formula  space group  system  method  energy in RPBE above the lower structure in its try's report [meV per atom]
rock-salt tin arsenide  Fm-3m, #225  compare: structure  RPBE against the same structure  60
cubic intermetallic PtGa  P2<sub>1</sub>3, #198  compare: structure  RPBE against the same structure  32